DFT results

Calculations on HgZn3S3Se (P3m1) (+3% uniaxial deformation along [1-100], cell otherwise fixed) with GGA-PBEsol yield a computed direct gap Eg,dir of 0.731 eV.
With GGA-PBEsol, we obtain for GeSi2N4 (Pm) (-3% strain applied along the [100] axis) a mh* (harmonic average over directions) of 1.162 m₀, a strain energy of 7.988 meV/atom and a uniaxial tensile stress (negative in compression) of -7.357 GPa.